Calculated properties

compound & space group & functional & calculated smallest valence-to-conduction band gap at the same k-point [eV] & G_Hill [GPa] & E_Hill [GPa] & Poisson's ratio from the Hill-averaged bulk and shear moduli & longitudinal acoustic velocity (polycrystalline average) [km/s] & aggregate shear-wave velocity VS [km/s] \\
\hline
barium strontium magnesium phosphide BaSrMgP2 & Cmc2_1 & PBE0 & 2.555 & 28.69 & 70.75 & 0.233 & 4.764 & 2.810 \\